DFT results

CNVW (R-3m)
functional: HSE
DOS near E_F (about ±0.2 eV): 0.376 states/eV per atom

W-Mo compound W2Mo (Cmcm)
functional: LAK
DOS near E_F (about ±0.2 eV): 0.401 states/eV per atom